First-principles data

| crystal | case | method | remark | result |
|---|---|---|---|---|
| the aqueous cleavage of the Ge-Si bond of Ge(OH)F2-SiH3 (a cluster model of SiGe) by HF | 3 further explicit waters, etchant at 1 mol/L, associative path | r²SCAN-D4/SMD//B3LYP-D4 | this method missed its lab check; in ωB97M-V/SMD it lies below a neighboring minimum, so is no barrier from that side | free energy of TS1 (Ge–F formation with H transfer) relative to the isolated reactants at 25 °C 15.7 kJ mol⁻¹ |
| aqueous cleavage of the Ge-H bond of GeH₃-H by OH⁻ with N(CH₃)₄⁺ | associative mechanism, 3 additional explicit waters, preformed etchant complex at 1 mol/L | r²SCAN-D4/SMD//B3LYP-D4 | this method missed its lab check; the vibrations don't confirm a saddle | Gibbs free energy of the first transition state (Ge-O bond formation) relative to the separated reactants at 25 °C 106.9 kJ mol⁻¹ |
| wet-etch step in which HF in water breaks the Ge-O bond of Ge(OH)F₂-OSiH₃ (cluster model of the oxide formed on SiGe) | 1 M etchant, 3 more waters treated explicitly, associative channel | r²SCAN-D4/SMD//B3LYP-D4 | this method missed its lab check | ΔG(separated reactants → TS1) for Ge-F formation with 2 H transfers at 25 °C 15.3 kJ mol⁻¹; relative Gibbs energy of intermediate 1 (adduct, 25 °C, separated reactants = 0) -22.3 kJ mol⁻¹; Gibbs energy change from the separated reactants to transition state 2 (formation of the Ge–O bond accompanied by hydrogen transfer) at 25 °C -8.6 kJ mol⁻¹; G(INT2, adduct) − G(separated reactants) at 25 °C -38.1 kJ mol⁻¹; ΔG(separated reactants → TS3) at 25 °C with 2 H transfers in TS3 -20.8 kJ mol⁻¹; Gibbs energy of the third reaction intermediate (adduct) minus the summed Gibbs energies of the individual reactants at 25 °C -19.8 kJ mol⁻¹ |
| rupture of the Si–N linkage of SiF₃–N(SiH₃)₂ (a molecular model of silicon nitride) on reaction with the F⁻ ion in water | 1 M etchant, 4 more waters treated explicitly, associative channel | LC-ωPBE-D3(BJ)/SMD//B3LYP-D4 | this method missed its lab check; no saddle was found, so a constrained structure stands in for it; in ωB97M-V/SMD it lies below a neighboring minimum, so is no barrier from that side | Gibbs free energy of the first transition state (Si-F bond formation) relative to the separated reactants at 25 °C 31.5 kJ mol⁻¹ |